Simulation summary

Sr3Sc4O9 in R3
functional: r²SCAN shifted to the HSE06 gap
refractive index at long wavelengths: 1.94
electronic permittivity: 3.78
refractive index at 589 nm: 1.98
birefringence at long wavelengths: 0.042
birefringence at 589 nm: 0.047
Abbe number: 36